{"compound": "Ba2 Cr1 N4 Sc1", "space_group": "No. 2", "method": "r²SCAN", "ρ_calc [g/cm^3]": 5.26, "formation energy with respect to competing phases [meV/atom]": 119, "cohesive energy per atom [eV atom⁻¹]": 5.05}
{"compound": "Ge1 S4 Sr2", "space_group": "No. 227", "measured": "Ge1 S4 Sr2 (monoclinic, P21/m): density 3.51 g/cm³", "method": "r²SCAN", "ρ_calc [g/cm^3]": 3.40, "cohesive energy per atom [eV atom⁻¹]": 4.16}
{"compound": "Mo2 Si1 Zr2", "space_group": "No. 12", "method": "r²SCAN", "ρ_calc [g/cm^3]": 7.52, "formation energy with respect to competing phases [meV/atom]": 102, "cohesive energy per atom [eV atom⁻¹]": 5.88, "electronic density of states at the Fermi level N(EF) [per eV per atom]": 0.73}
{"compound": "Mo2 O7 Sn1", "space_group": "No. 14", "method": "r2SCAN+rVV10", "ρ_calc [g/cm^3]": 6.03, "formation energy with respect to competing phases [meV/atom]": 23, "cohesive energy per atom [eV atom⁻¹]": 5.60, "electronic density of states at the Fermi level N(EF) [per eV per atom]": 0.25}
{"compound": "P1 Ti2", "space_group": "No. 58", "measured": "P1 Ti2 (phase not stated): density 4.67 g/cm³ (X-ray)", "method": "r²SCAN", "ρ_calc [g/cm^3]": 4.62, "formation energy with respect to competing phases [meV/atom]": 37, "cohesive energy per atom [eV atom⁻¹]": 5.38, "electronic density of states at the Fermi level N(EF) [per eV per atom]": 0.61}
{"compound": "Ir1 Lu1 O4", "space_group": "No. 13", "method": "r²SCAN", "ρ_calc [g/cm^3]": 9.83, "formation energy with respect to competing phases [meV/atom]": 77, "cohesive energy per atom [eV atom⁻¹]": 5.83, "electronic density of states at the Fermi level N(EF) [per eV per atom]": 0.19}
{"compound": "VGaSi2", "space_group": "P4/nmm", "method": "r²SCAN", "ρ_calc [g/cm^3]": 5.26, "formation energy with respect to competing phases [meV/atom]": 108, "cohesive energy per atom [eV atom⁻¹]": 4.45, "electronic density of states at the Fermi level N(EF) [per eV per atom]": 0.38}
{"compound": "Al3 Mn1", "space_group": "No. 139", "measured": "Al3 Mn1 (phase not stated): density 3.896 g/cm³ (X-ray)", "method": "r²SCAN", "ρ_calc [g/cm^3]": 3.92, "formation energy with respect to competing phases [meV/atom]": 4, "cohesive energy per atom [eV atom⁻¹]": 3.72, "electronic density of states at the Fermi level N(EF) [per eV per atom]": 0.40}
{"compound": "Y4CoSi2", "space_group": "C2/m", "method": "r²SCAN", "ρ_calc [g/cm^3]": 4.73, "formation energy with respect to competing phases [meV/atom]": 56, "cohesive energy per atom [eV atom⁻¹]": 4.93, "electronic density of states at the Fermi level N(EF) [per eV per atom]": 0.46}
{"compound": "La3 Sb1 Se4 Sr1", "space_group": "No. 12", "method": "r²SCAN", "ρ_calc [g/cm^3]": 5.44, "formation energy with respect to competing phases [meV/atom]": 94, "cohesive energy per atom [eV atom⁻¹]": 5.00, "electronic density of states at the Fermi level N(EF) [per eV per atom]": 0.10}
{"compound": "Ba3ScInN4", "space_group": "C2/c", "method": "r2SCAN+rVV10", "ρ_calc [g/cm^3]": 4.93, "formation energy with respect to competing phases [meV/atom]": 110, "cohesive energy per atom [eV atom⁻¹]": 4.58, "electronic density of states at the Fermi level N(EF) [per eV per atom]": 0.31}
{"compound": "Ag1 P1", "space_group": "No. 12", "system": "spin-paired calculation", "method": "r2SCAN+rVV10", "ρ_calc [g/cm^3]": 6.30, "cohesive energy per atom [eV atom⁻¹]": 3.36, "electronic density of states at the Fermi level N(EF) [per eV per atom]": 0.052}
{"compound": "O4 Ti1 V1", "space_group": "No. 8", "method": "HSE", "ρ_calc [g/cm^3]": 4.04}
{"compound": "C4 Cr1 Hf2 Nb1", "space_group": "No. 166", "method": "r²SCAN", "ρ_calc [g/cm^3]": 10.11, "formation energy with respect to competing phases [meV/atom]": 71, "cohesive energy per atom [eV atom⁻¹]": 7.28, "electronic density of states at the Fermi level N(EF) [per eV per atom]": 0.25}
{"compound": "Cr2CoGa", "space_group": "P4mm", "method": "r²SCAN", "ρ_calc [g/cm^3]": 7.71, "formation energy with respect to competing phases [meV/atom]": 57, "cohesive energy per atom [eV atom⁻¹]": 3.67, "electronic density of states at the Fermi level N(EF) [per eV per atom]": 0.35}
{"compound": "Hf1 Mo1 Se6 Ta1", "space_group": "No. 5", "method": "r2SCAN+rVV10", "ρ_calc [g/cm^3]": 7.38, "formation energy with respect to competing phases [meV/atom]": 26, "cohesive energy per atom [eV atom⁻¹]": 5.19}
{"compound": "sodium tetratungstate (Na2W4O13)", "space_group": "No. 2", "method": "r²SCAN", "ρ_calc [g/cm^3]": 6.50, "formation energy with respect to competing phases [meV/atom]": 69, "cohesive energy per atom [eV atom⁻¹]": 5.98}
{"compound": "Ge1 Y4", "space_group": "No. 14", "method": "r²SCAN", "ρ_calc [g/cm^3]": 4.78, "formation energy with respect to competing phases [meV/atom]": 41, "cohesive energy per atom [eV atom⁻¹]": 4.53, "electronic density of states at the Fermi level N(EF) [per eV per atom]": 0.53}
{"compound": "Zr2C", "space_group": "R-3m", "system": "no spin", "method": "r²SCAN", "ρ_calc [g/cm^3]": 6.21, "cohesive energy per atom [eV atom⁻¹]": 7.05, "electronic density of states at the Fermi level N(EF) [per eV per atom]": 0.525}
{"compound": "Ba3 Se5 Si1", "space_group": "No. 140", "measured": "Ba3 Se5 Si1 (orthorhombic, Pnma): density 5.035 g/cm³ (calculated from X-ray cell)", "method": "r²SCAN", "ρ_calc [g/cm^3]": 5.05, "cohesive energy per atom [eV atom⁻¹]": 4.43}
{"compound": "MnFe3O2(PO4)2", "space_group": "C2", "method": "r2SCAN+U", "ρ_calc [g/cm^3]": 4.09, "formation energy with respect to competing phases [meV/atom]": 23}
{"compound": "Ge1 O5 Zn3", "space_group": "No. 4", "system": "spin-paired calculation", "method": "r²SCAN", "ρ_calc [g/cm^3]": 4.97, "cohesive energy per atom [eV atom⁻¹]": 4.18}
{"compound": "Li6SbN", "space_group": "Cmme", "method": "r2SCAN+rVV10", "ρ_calc [g/cm^3]": 2.58, "formation energy with respect to competing phases [meV/atom]": 67, "cohesive energy per atom [eV atom⁻¹]": 2.69}
{"compound": "Ca3N2", "space_group": "R-3m", "measured": "Ca3N2 (α, Ia-3): density 2.67 g/cm³ (X-ray)", "method": "r²SCAN", "ρ_calc [g/cm^3]": 2.24, "cohesive energy per atom [eV atom⁻¹]": 3.78, "electronic density of states at the Fermi level N(EF) [per eV per atom]": 0.532}
{"compound": "V3Se5", "space_group": "C2/c", "method": "r2SCAN+rVV10", "ρ_calc [g/cm^3]": 5.65}
{"compound": "S1 Te1 Zn2", "space_group": "No. 31", "method": "r2SCAN+rVV10", "ρ_calc [g/cm^3]": 5.15, "formation energy with respect to competing phases [meV/atom]": 44, "cohesive energy per atom [eV atom⁻¹]": 2.95}
{"compound": "Hf1 N4 Ti2", "space_group": "No. 91", "method": "r²SCAN", "ρ_calc [g/cm^3]": 6.73, "formation energy with respect to competing phases [meV/atom]": 127, "cohesive energy per atom [eV atom⁻¹]": 6.62}
{"compound": "Hg1 K1 P1", "space_group": "No. 194", "method": "r2SCAN+rVV10", "ρ_calc [g/cm^3]": 5.57, "formation energy with respect to competing phases [meV/atom]": 33, "cohesive energy per atom [eV atom⁻¹]": 2.13, "electronic density of states at the Fermi level N(EF) [per eV per atom]": 0.02}
{"compound": "Nb2VO4", "space_group": "C2/m", "method": "r2SCAN+U", "ρ_calc [g/cm^3]": 6.04, "electronic density of states at the Fermi level N(EF) [per eV per atom]": 0.117}
{"compound": "Gd2Ni2O5", "space_group": "P21/c", "method": "r2SCAN+U", "ρ_calc [g/cm^3]": 7.49, "formation energy with respect to competing phases [meV/atom]": 112}
{"compound": "FeNb5O14", "space_group": "P-1", "method": "r²SCAN", "ρ_calc [g/cm^3]": 4.54, "formation energy with respect to competing phases [meV/atom]": 43, "cohesive energy per atom [eV atom⁻¹]": 6.53}
{"compound": "Fe3 Sb1", "space_group": "No. 194", "method": "r²SCAN", "ρ_calc [g/cm^3]": 8.36, "formation energy with respect to competing phases [meV/atom]": 72, "cohesive energy per atom [eV atom⁻¹]": 4.06, "electronic density of states at the Fermi level N(EF) [per eV per atom]": 0.46}